{"formula": "Zr5Sn3Se", "sg": "P63/mcm", "case": "r2SCAN structure", "xc": "r2SCAN", "product of bulk resistivity and electron mean free path for current along a, with constant mean free path [×10⁻¹⁶ Ω m²]": 47.5, "ρλ along the c axis at constant λ [×10⁻¹⁶ Ω m²]": 22.2, "constant-mean-free-path ρλ (harmonic mean over the three principal axes) [×10⁻¹⁶ Ω m²]": 34.4}